DFT results

Crystal; System; Method; Remark; Isotropic component of the ¹⁷⁷Hf hyperfine tensor [MHz]; Axial part (A∥ − A_iso)/2 of the ¹⁷⁷Hf hyperfine tensor [MHz]
monoclinic hafnia; Ca–C defect pair (Ca_Hf–C_O), charge 0, spin 1, on the O site with 3 Hf at a mean 2.08 Å, about C1 symmetry, nucleus: Hf with 6 O at 2.02 to 2.28 Å and 1 C at 2.51 Å, 2.51 Å from the atom with the most spin; r2SCAN on HSE06 geometries; the isotropic part lacks core polarization; 41.8; 4.22